Calculated properties

formula; space group; case; functional; remark; result
In4NP2As; #8; (0 1 0) slab, 8.0 Å film; HSE06; -; ionization potential 5.62 eV
Ga7AlSe6S2; #156; tellurium at the sulfur position (Te(S)) (next to 3 Ga), 1 in 6; PET-OMat-S+D3(BJ) (machine-learned potential); -; substitution energy 0.80 eV
CoCuO3; R-3; (11-20) surface, 7.2 Å film; HISS; -; net moment 0.27 μB per atom
Li2CaThTe4; #10; neutral missing lithium atom (V(Li)) (site 1 of 2), 32-atom cell, from the pure elements; PET-MAD-S 1.6+D3(BJ) (machine-learned potential); -; defect formation energy 2.13 eV
CrMnSb2O8; Cmmm; -; r²SCAN; not the ground state; net moment 0.58 μB per atom
In5P4Sb; -; thin film exposing the (010) face, about 11 Å thick ({110} on the underlying cubic axes); HSE06; -; calculated smallest direct gap 1.140 eV
InGaAlAs3; #156; (11-20) slab, 4.1 Å film; PBEsol+D3(BJ); -; ionization potential 5.29 eV
Ce2S3O; #224; -; SevenNet-0 (machine-learned potential); -; volume 21.2 Å³ per atom